Computed values

crystal & space group & case & theory & surface energy γ [J m-2] \\
\hline
Sm2Zr2O7 (samarium zirconate) & Fd-3m & (331)-oriented surface & DFT-r2SCAN & 1.28 \\
HoTa3O9 (holmium tantalum oxide) & P2_1/m & (102)-oriented surface & DFT-r2SCAN & 1.08 \\